DFT results

Calculations on Al2CO (P-6m2) with DFT-r2SCAN yield a mean atomic volume of 10.4 Å³/atom. With DFT-r2SCAN, we obtain for AlGaIn2N4 (P2_1, #4) a mean atomic volume of 13.0 Å³/atom. With PET-OMAD-S (machine-learned potential), we obtain for AlTl4InSb6 (Cm, #8) a mean atomic volume of 34.9 Å³/atom. With DFT-PBE, we obtain for Zr3Sn3N8 (P-6) (at 10 GPa) a mean atomic volume of 15.6 Å³/atom.